Simulation summary

r2SCAN meta-GGA predicts that NaLiCl2 (#123) (remark: doubtful: the cell and its end members may not have kept one structure) has an enthalpy of mixing ΔH_mix from the Fm-3m end members NaCl and LiCl of 34.89 meV per atom.